Computed values

r2SCAN run on Mo-for-Rh substitution at the Σ5 (310)[001] symmetric tilt grain boundary in RhAl of CsCl type, ground-state solute position, one solute per 0.84 nm² of boundary finished: nearest Al neighbor distance of the Mo solute = 2.68 angstrom, nearest Rh neighbor distance of the Mo solute = 3.01 angstrom, Hirshfeld magnetic moment of the molybdenum solute = 0.00 μ_B, V_Vor(Mo solute) = 15.6 Å³
r2SCAN run on Sc-site Mo at the [001] symmetric tilt Σ5 (310) boundary in the L1₂ intermetallic Al₃Sc, ground-state solute position, one solute per 1.06 nm² of boundary finished: nearest Al neighbor distance of the Mo solute = 2.71 angstrom, nearest Sc neighbor distance of the Mo solute = 3.52 angstrom, Bader charge of solute Mo = -1.64 e, V_Vor(Mo solute) = 16.3 Å³